Computed values

Task: estimate the r²SCAN+D3(BJ) result for HfZrS6 [Pm].
Answer: mean nearest-neighbour (NN) distance of hafnium for a coordination number of 8 2.615 Å and mean nearest-neighbour (NN) distance of zirconium for a coordination number of 8 2.631 Å

Q: What does r2SCAN give for HfTiO4 [P2/c] (remark: doubtful: the cells may differ in a second way, such as a distortion that only some of them made, so their differences needn't come from the stated change)?
A: The mean nearest-neighbour (NN) distance of hafnium for a coordination number of 8 is 2.323 Å.